[SevenNet-l3i5 (machine-learned potential)] Zn3Hg2Se2STe2 (P1), P1-ordered, unlike-pair fraction 54%: relative energy taking the Cm atomic ordering with 46% unlike-species pairs as zero = 1.144 meV atom⁻¹